Simulation summary

According to hybrid DFT (HSE06), triclinic LaCuPuS4 in P-1 has a computed bandgap energy of 1.20 eV.
According to DFT (r2SCAN), tetragonal Zr2TiNbN in P4/mmm has a computed bandgap energy of 0.00 eV.
According to DFT (r2SCAN), La6Co3Te in P21/m has a computed bandgap energy of 0.00 eV.
At the hybrid DFT (HSE06) level, monoclinic CuScSe2 in P2/m shows a computed bandgap energy of 1.23 eV.
According to DFT (r2SCAN), Ti3Mo in Fm-3m has a computed bandgap energy of 0.00 eV.
According to DFT (r2SCAN), orthorhombic CsBaErO3 in Cmcm (remark: 4f levels left out) has a computed bandgap energy of 3.62 eV.
According to GW (G₀W₀@r2SCAN), trigonal Te in P3121 has a computed bandgap energy of 0.51 eV. As measured, it has a band gap of 0.34 eV (crystalline Te).
According to hybrid DFT (HSE06), triclinic C13H18N4O2 in P-1 has a computed bandgap energy of 4.85 eV.
According to DFT (r2SCAN), monoclinic KCo2Cr3S8 in C2/m has a computed bandgap energy of 0.98 eV.
At the hybrid DFT (HSE06) level, monoclinic KZn(BH4)Cl2 in P21/m shows a computed bandgap energy of 6.48 eV.
According to hybrid DFT (HSE06), rhombohedral SnAs2Po4 in R-3m has a computed bandgap energy of 0.00 eV.
According to hybrid DFT (HSE06), tetragonal Ca2CuFeO3S in P4/nmm has a computed bandgap energy of 2.55 eV.